{"formula": "CsAs₃F₁₀", "sg": "Pm", "xc": "r2SCAN meta-GGA", "ρ [g/cc]": 3.31, "ΔE vs. competing phases [meV/atom]": 30, "cohesive energy Ec [eV/atom]": 3.68}
{"formula": "Sr₂TaO₃N", "sg": "P4₂/m", "xc": "r²SCANh", "net magnetization [μ_B/atom]": 0.00}
{"formula": "CaYAs", "sg": "Pnma", "xc": "DFT (PBE)", "net magnetization [μ_B/atom]": 0.64}
{"formula": "Re₂NiOs", "sg": "Ama2", "xc": "r2SCAN meta-GGA", "net magnetization [μ_B/atom]": 0.00}
{"formula": "Cs₂AgSnAs₂Cl", "sg": "I4̄m2", "xc": "r2SCAN meta-GGA", "ρ [g/cc]": 5.11, "ΔE vs. competing phases [meV/atom]": 80, "cohesive energy Ec [eV/atom]": 2.89, "Fermi-level density of states [per eV per atom]": 0.18}
{"formula": "ZrSiTe", "sg": "P4/nmm", "xc": "r2SCAN meta-GGA", "formation enthalpy [eV/atom]": -0.90}
{"formula": "NaAg3HfTe4", "sg": "P-43m", "xc": "r²SCAN+rVV10", "ρ [g/cc]": 6.00, "ΔE vs. competing phases [meV/atom]": 42, "cohesive energy Ec [eV/atom]": 3.56}
{"formula": "KPtTl₃", "sg": "Pm3̄m", "xc": "DFT (PBE)", "ρ [g/cc]": 8.48, "ΔE vs. competing phases [meV/atom]": 54, "cohesive energy Ec [eV/atom]": 2.53, "Fermi-level density of states [per eV per atom]": 0.67}